Simulation summary

At the DFT (r2SCAN) level, RaYbF5 [C2/c] shows an average Bader volume per Ra atom of 26.4 Å3, an average Bader volume per Yb atom of 11.6 Å3 and an average Bader volume per F atom of 14.0 Å3. According to r2SCAN+rVV10, Tl₃HoSb₂S₆ [C2/m] has an average Bader volume per Tl atom of 29.1 Å3, an average Bader volume per Ho atom of 15.4 Å3, an average Bader volume per Sb atom of 20.0 Å3 and an average Bader volume per S atom of 27.2 Å3. According to DFT (r2SCAN), Ca₂AgSn₈ [P4/mmm] has an average Bader volume per Ca atom of 14.6 Å3, an average Bader volume per Ag atom of 20.9 Å3 and an average Bader volume per Sn atom of 30.3 Å3. According to r2SCAN+rVV10, Y2Te5 [Cmcm] has an average Bader volume per Y atom of 16.3 Å3 and an average Bader volume per Te atom of 34.8 Å3. According to DFT (r2SCAN), Sc3NiRu2In3 [P-62m] has an average Bader volume per Sc atom of 11.3 Å3, an average Bader volume per Ni atom of 16.6 Å3, an average Bader volume per Ru atom of 25.2 Å3 and an average Bader volume per In atom of 21.1 Å3. According to DFT (r2SCAN), ditantalum silicide [Pnma] has an average Bader volume per Ta atom of 15.7 Å3 and an average Bader volume per Si atom of 17.3 Å3. At the DFT (r2SCAN) level, Ta₃V₇Si₆ [P-62m] shows an average Bader volume per Ta atom of 15.7 Å3, an average Bader volume per V atom of 10.6 Å3 and an average Bader volume per Si atom of 16.9 Å3. At the DFT (r2SCAN) level, Ti₄ZnAl₅ [P4/m] shows an average Bader volume per Ti atom of 12.6 Å3, an average Bader volume per Zn atom of 17.6 Å3 and an average Bader volume per Al atom of 18.0 Å3.